Simulation summary

At the MS1 level, Mn₂FePtNi₂ (P4mm) (remark: doubtful: it includes the strain energy of another functional's geometry) shows a heat of formation of -0.24 eV atom⁻¹.
At the DFT-PBEsol level, AgCo (P4/mmm) shows a heat of formation of 0.47 eV atom⁻¹.
According to optPBE-vdW, LuHBrI (P-3m1) (P-3m1 order with 15% unlike pairs) (remark: doubtful: it includes the strain energy of another functional's geometry) has a heat of formation of -1.50 eV atom⁻¹.
According to PET-OMat-S (machine-learned potential), TbPt₄Au (F-43m) has a heat of formation of -0.74 eV atom⁻¹.
According to DFT-PBEsol, AgCu2PTe4 (P1) has a heat of formation of 0.07 eV atom⁻¹.
According to mBEEF, Sc₃BiO₇ (Cmcm) (remark: doubtful: it includes the strain energy of another functional's geometry) has a heat of formation of -2.83 eV atom⁻¹.
According to DFT-HSE06, Li₂Ba₂AsBi (P-6m2) has a heat of formation of -1.05 eV atom⁻¹.
At the DFT (LDA) level, Ru₂P₂SeS (P-1) (P-1 order with 36% unlike pairs) (remark: doubtful: it includes the strain energy of another functional's geometry) shows a heat of formation of -0.67 eV atom⁻¹.
At the DFT-r2SCAN level, SrNiO₂ (Cmcm) shows a heat of formation of -1.90 eV atom⁻¹.
According to r2SCAN+D3(BJ), C4H10N2S4 (P21/c) has a heat of formation of -0.16 eV atom⁻¹.
According to DFT (LDA), Cs₂MnF₄ (cesium tetrafluoromanganate(II)) (I4/mmm) (remark: doubtful: it includes the strain energy of another functional's geometry) has a heat of formation of -2.78 eV atom⁻¹.
At the DFT-PBEsol level, HfZr₂Zn₃ (I4/mmm) (I4/mmm order with 67% unlike pairs) shows a heat of formation of -0.27 eV atom⁻¹.
According to r2SCAN+rVV10, TaGe₂ (tantalum digermanide) (P6₂22) has a heat of formation of -0.24 eV atom⁻¹.
According to AM05, Cd₂Zn₅S₅Se₂ (R3m) (remark: doubtful: it includes the strain energy of another functional's geometry) has a heat of formation of -0.64 eV atom⁻¹.
At the PET-OMat-S (machine-learned potential) level, CsKZn₂As₂ (P-3m1) shows a heat of formation of -0.45 eV atom⁻¹.
At the DFT-HSE06 level, KScC₂O₆ (R-3) (remark: doubtful: it includes the strain energy of another functional's geometry) shows a heat of formation of -2.24 eV atom⁻¹.
At the DFT-PBEsol level, CdTiWO6 (P-31c) shows a heat of formation of -2.30 eV atom⁻¹.
According to DFT-PBEsol, Sr₂ZrSnO₆ (Pmm2) has a heat of formation of -2.82 eV atom⁻¹.
At the SCAN level, Ti3Si5C8 (P3m1) (remark: doubtful: it includes the strain energy of another functional's geometry) shows a heat of formation of -0.23 eV atom⁻¹.
At the DFT-HSE06 level, MgZnAg₄Si₂S₈ (Amm2) (remark: doubtful: it includes the strain energy of another functional's geometry) shows a heat of formation of -0.66 eV atom⁻¹.
According to r2SCAN+rVV10, SnTiS₃Te (P3m1) has a heat of formation of -0.85 eV atom⁻¹.
According to DFT-r2SCAN, C₁₀H₈Br₂Cl₂Bi₂Pt (P-1) (remark: doubtful: it includes the strain energy of another functional's geometry) has a heat of formation of 0.09 eV atom⁻¹.
According to rMS-RPBEl, SiH₃F (fluorosilane) (P2₁/c) (remark: doubtful: it includes the strain energy of another functional's geometry) has a heat of formation of -0.70 eV atom⁻¹.
At the DFT-PBEsol level, Nb₆AgAu₃ (Amm2) shows a heat of formation of -0.13 eV atom⁻¹.
According to SevenNet-l3i5 (machine-learned potential), AgYIn₂I₆ (R3) has a heat of formation of -0.91 eV atom⁻¹.
At the DFT-HSE06 level, ordered RuSi₀.₇₅Ge₀.₂₅ (R3) shows a heat of formation of -0.75 eV atom⁻¹.
According to DFT-r2SCAN, CoPb₂ (C2/m) (remark: doubtful) has a heat of formation of 0.31 eV atom⁻¹.
According to mBEEF, Mo₂PtCo₅ (Amm2) has a heat of formation of -0.04 eV atom⁻¹.
According to PET-OMat-S (machine-learned potential), YWN3 (R3c) has a heat of formation of -1.05 eV atom⁻¹.
According to AM05, Mn₂CuC (R-3m) (remark: doubtful: it includes the strain energy of another functional's geometry) has a heat of formation of 0.11 eV atom⁻¹.
At the DFT-r2SCAN level, Ta₃MoN₂ (P-3m1) (P-3m1 order with 12% unlike pairs) shows a heat of formation of -0.70 eV atom⁻¹.
According to rev-vdW-DF2, Sn₃Se₂Te (P-3m1) has a heat of formation of -0.41 eV atom⁻¹.